Calculated properties

Compound	Symmetry	Functional	Remark	Mean clamped-ion dielectric constant	Zero-frequency electronic refractive index (directional average)
ZrPtO4	I41md	PBEsol	doubtful	7.750	2.784